Computed values

compound & symmetry & case & method & remark & result \\
\hline
rhombohedral UCdO$_{4}$ & - & - & DD-RSH-CAM & - & calculated E$_{g}$ (direct) 4.821 eV \\
C$_{2}$H$_{6}$O$_{6}$ & P2$_{1}$/c & at 3 GPa & r²SCAN+D3(BJ) & doubtful & hole effective mass m$_{h}$* harmonically averaged over directions 1.516 m_0 \\
ordered Ba$_{0.5}$Ca$_{0.5}$Al$_{2}$Se$_{2}$Te$_{2}$ & C222 & -0.75% uniaxial strain along [010] & r2SCAN meta-GGA & - & m$_{e}$* 0.44 m_0 \\
Mg$_{2}$SnS$_{4}$ & I$\bar{4}$2m & - & PET-MAD-S 1.6+D3(BJ) (machine-learned potential) & - & bulk modulus B$_{0}$ 32 GPa \\
CoNiCu$_{6}$ & P4/mmm & - & r2SCAN meta-GGA & - & formation energy 0.07 eV per atom \\
TaW$_{2}$B$_{4}$ & Immm & - & r2SCAN meta-GGA & - & cell volume per atom 9.8 Å^3/atom \\
TiRhCu$_{2}$ & I4/mmm & -3% uniaxial strain along [100] & DFT (PBEsol) & - & D(E) averaged from about 0.2 eV below to about 0.2 eV above E$_{F}$ 0.403 states/eV per atom; average Fermi velocity 3.880 10⁵ m/s; strain energy E$_{s}$ 4.333 meV/atom; stress along the uniaxial loading direction (positive for tension) -3.444 GPa \\
ZnInPS & R3m & - & DFT (PBEsol) & without LO-TO splitting & ω$_{max}$(Γ) 343 cm⁻¹ \\
BaYSb & I4/mmm & - & GAM & - & cell volume per atom 37.9 Å^3/atom \\
W$_{3}$S$_{2}$Se$_{4}$ & P3m1 & - & PET-MAD-S 1.6+D3(BJ) (machine-learned potential) & - & cell volume per atom 20.2 Å^3/atom \\
ordered Ge$_{1.5}$Si$_{1.5}$N$_{4}$ & R3 & +1.5% biaxial strain in the (0001) plane & DFT (PBEsol) & - & calculated E$_{g}$ (direct) 2.753 eV \\
Pb$_{3}$ZnSe$_{2}$Te$_{2}$ & Pmm2 & - & r2SCAN meta-GGA & - & m$_{e}$* 0.22 m_0 \\